DFT results

bare α-SiO₂ (quartz) (0001), siloxane-closed, one impact of a neutral 25 eV Kr atom, incident along the normal, aimed at a point 0.1 Å from the highest Si atom, on a line that passes 1.57 Å from O at the top and 1.51 Å from O 0.1 Å below the top, slab at 0 K
functional: r2SCAN molecular dynamics
remark: not checked against measurements; one trajectory, not a mean
E_kin(reflected Kr): 1.03 eV
E_f/E_i of the scattered Kr: 4.1 %
exit angle of the scattered Kr from the surface normal: 23 °
scattering angle θ of reflected krypton (from the direction of incidence): 157 °